Calculations on a surface Ru atom (bonded to 9 Ru, and to F of the adsorbate; level with the adsorbate-free surface's top heavy atom; one of 3 alike) beside intact adsorbed HfF4 on bare Ru(0001) (coverage 0.99 per nm²) with r2SCAN+rVV10 yield a shortest bond length Ru-Ru of 2.60 Å, a longest bond length Ru-Ru of 2.74 Å and a bond length Ru-F (to the adsorbate) of 2.24 Å.